Simulation summary

DFT-r2SCAN run on LaMgNiN3 [P4mm] finished: energy of formation = -0.7 eV per atom
DFT-r2SCAN run on monoclinic osmium niobium oxide (OsNbO4) [P21/c, no. 14] finished: energy of formation = -2.0 eV per atom